First-principles data

HSE06 ΔSCF on r2SCAN+rVV10 geometries gives a Sb atom (in C2H6NSb; bonded to N, and to O of the surface) of the adsorbed product of the step O-Sb(NMe2)2* + H → O-Sb(NMe2)* + HNMe2 (earlier: Sb(NMe2)3 binds at O-H and loses NMe2 as HNMe2) on α-cristobalite SiO2(101) with 4.9 single silanols per nm² (coverage 0.61 per nm²) (remark: its lab check passed, but had no case like this; its calibration, in a metal, may not carry over; the product may have lower forms; less sure, as electrons probably drifted into a level that the hole pulls down; about the mean of a spin-split line) a Sb 3d5/2 BE (vs. E$_{vac}$ of the adsorbate-free surface, one-point calibration to experiment) of 535.19 eV.